DFT results

formula & space group & functional & remark & result \\
\hline
Bi₂ScO₄F & C2/m, no. 12 & SevenNet-l3i5 (machine-learned potential) & - & lowest q = 0 optical phonon frequency ν_opt (minus sign if imaginary) 58.61 cm-1 \\
SrSbAs & P3m1, no. 156 & SevenNet-l3i5 (machine-learned potential) & doubtful & lowest q = 0 optical phonon frequency ν_opt (minus sign if imaginary) 28.82 cm-1 \\
SnPb₃F₄Br₄ & Cm, no. 8 & SOGGA & doubtful: it includes the strain energy of another functional's geometry & E_f -1.62 eV atom⁻¹ \\
BaLuIn2 & P4/mmm & HSE06 & - & D(E) averaged from about 0.2 eV below to about 0.2 eV above EF 0.573 states/eV per atom; ⟨vF⟩ 5.808 10⁵ m/s \\